NiSi (space group Pnma, orthorhombic), defect complex of As_Si with off-centre C_Ni, MnP-type, supercell with 96 lattice sites
functional: r²SCAN
remark: not checked against measurements; may include binding to the vacancy beside C; the interaction reaches far, so further shells and periodic images may matter
maximum binding energy among the configurations examined (attraction positive): 0.263 eV

Ru (space group P6₃/mmc, hexagonal), substitutional Al-Ti pair (both on Ru sites), 96-site cell, d_pair = 4.23 Å, site-to-site distance 4.27 Å, 3 host neighbors in common
functional: RPBE on rescaled r2SCAN geometries
remark: the same calculation in r2SCAN missed its lab check on indium's pairs in Cu and Ag
binding energy E_b (positive values indicate an attractive interaction): -0.309 eV